Simulation summary

Calculations on the (100) surface plane of strontium arsenide (Sr3As2) (space group Immm, #71) (t_film = 13.7 Å) with r²SCAN yield an electron work function of 3.03 eV.